Compound  Symmetry  Method  Result  observed
MgNi2Sn  Fm-3m  r²SCAN  mass density 7.58 g/cm³; E_coh 3.80 eV per atom; DOS(EF) 0.479 per eV per atom  -
NiGa₁₂O₁₉  R3̄  r²SCAN  mass density 5.97 g/cm³; formation energy ΔEcp relative to the most competing phases 17 meV/atom; E_coh 4.92 eV per atom  -
RhB  F-43m  r2SCAN+rVV10  mass density 7.63 g/cm³; E_coh 6.07 eV per atom  -
vanadium(IV) oxide(M1)  -  r²SCAN  mass density 4.72 g/cm³; formation energy ΔEcp relative to the most competing phases 15 meV/atom; E_coh 6.07 eV per atom; DOS(EF) 0.42 per eV per atom  density 4.65 g/cm³ (monoclinic, X-ray density), cohesive energy 5.9241 eV per atom (monoclinic, 0 K)